{"compound": "chalcopyrite cadmium germanium arsenide", "system": "substitutional gadolinium on the cadmium site (Gd_Cd), 1 in every 8 substituted", "method": "PBEsol", "remark": "doubtful", "M_tot per cell [Bohr magnetons]": 6.968, "largest single-site spin moment (m_max) [Bohr magnetons]": 6.757}